Calculated properties

1. D019 YMg<sub>3</sub> (P6<sub>3</sub>/mmc, No. 194): DFT (r2SCAN) electronic density of states near the Fermi level (within about 0.4 eV) 0.709 states/eV per atom
2. GaCuPdIr (F-43m, No. 216), substitutional Cd impurity at the Ga site, substitution level 1/8: OFR2 electronic density of states near the Fermi level (within about 0.4 eV) 0.511 states/eV per atom
3. SnCoLa<sub>5</sub> (P4/mmm, No. 123), substitutional Au impurity at the Co site, substitution level 1/4: hybrid DFT (HSE06) electronic density of states near the Fermi level (within about 0.4 eV) 0.919 states/eV per atom
4. Cu<sub>2</sub>Mg<sub>2</sub>Ca (I4/mmm, No. 139): hybrid DFT (HSE06) electronic density of states near the Fermi level (within about 0.4 eV) 0.386 states/eV per atom
5. B2 OsSi, substitutional Cu impurity at the Os site, substitution level 1/16: hybrid DFT (HSE06) electronic density of states near the Fermi level (within about 0.4 eV) 0.162 states/eV per atom
6. Pt<sub>2</sub>Sr<sub>2</sub>Sb<sub>3</sub>As (Amm2, No. 38): DFT (r2SCAN) electronic density of states near the Fermi level (within about 0.4 eV) 0.346 states/eV per atom
7. Pd<sub>3</sub>Pt<sub>2</sub> (I4/mmm, No. 139), substitutional Au impurity at the Pd site (next to 8 Pd and 4 Pt), substitution level 1/15: r²SCAN+SOC electronic density of states near the Fermi level (within about 0.4 eV) 1.446 states/eV per atom
8. Zr<sub>2</sub>Si (I4/mcm, No. 140), substitutional Cr impurity at the Zr site, with 6.25% chromium: r²SCAN+rVV10 electronic density of states near the Fermi level (within about 0.4 eV) 0.528 states/eV per atom, electron spin polarization in an energy window around E<sub>F</sub> 8.69 %, total spin moment m<sub>s</sub> of the cell 1.228 μB, max. atomic spin moment m<sub>s</sub> 3.176 μB
9. CuThAsO (P4/nmm, No. 129): BEEF-vdW electronic density of states near the Fermi level (within about 0.4 eV) 0.061 states/eV per atom
10. Ti2V13W12 (I4/mmm), close pair: hybrid DFT (HSE06) electronic density of states near the Fermi level (within about 0.4 eV) 0.880 states/eV per atom
11. Cu<sub>4</sub>Au<sub>5</sub>Mg (P4/mmm, No. 123), neutral Mg monovacancy, 40-atom host supercell: DFT (PBEsol) electronic density of states near the Fermi level (within about 0.4 eV) 0.300 states/eV per atom
12. GaAl<sub>3</sub>Pt<sub>10</sub>Y<sub>2</sub> (Amm2, No. 38): SOGGA11 electronic density of states near the Fermi level (within about 0.4 eV) 0.235 states/eV per atom
13. Ag<sub>7</sub>Pd<sub>2</sub>Ca<sub>3</sub> (C2/m, No. 12): HISS electronic density of states near the Fermi level (within about 0.4 eV) 0.314 states/eV per atom
14. TaNb2Mo5 (I4/mmm), Zr substituting for Nb, 1 in 8: r²SCAN+SOC electronic density of states near the Fermi level (within about 0.4 eV) 0.589 states/eV per atom
15. CuMgCa (P31m, No. 157), substitutional Au impurity at the Cu site (next to 3 Ca and 6 Mg), substitution level 1/18: hybrid DFT (HSE06) electronic density of states near the Fermi level (within about 0.4 eV) 0.495 states/eV per atom
16. SnAuPt<sub>6</sub> (P4/mmm, No. 123), substitutional Cu impurity at the Au site, substitution level 1/4: r²SCAN+SOC electronic density of states near the Fermi level (within about 0.4 eV) 0.819 states/eV per atom